First-principles data

crystal & space group & system & functional & Q_Bader(Se), q = +1 [e] \\
\hline
tetragonal Al2SbAs & P-4m2 & arsenic-site selenium, atomically ordered alloy & r²SCAN+rVV10 & -1.57 \\